tetragonal Ti5CoAl10 (space group #99) by PET-OMat-S (machine-learned potential) → elastic constant C44 88.88 GPa, Poisson's ratio (Hill average) 0.233, longitudinal speed of sound in a polycrystal 7.358 km/s, transverse speed of sound in a polycrystal 4.341 km/s, elastic Debye temperature 574.8 K